First-principles data

Within PBEsol, the band of the symmetric C-H stretch of CH3 bonded to N (4 modes per cell) at the reacting site after the step O-SiMe3* + SiH(NMe2)3 → O-SiH(NMe2)2* + SiMe3(NMe2) (earlier: SiMe3(NMe2) binds at O-H and loses NMe2 as HNMe2) on Q³ α-cristobalite SiO₂(101) surface (4.9 SiOH nm⁻²) (1.6 nm² cell) (remark: not checked against measurements; the product may have lower forms; rough, from few k-points) is found to have an infrared intensity (per cell, summed over both in-plane directions) of 130 km/mol.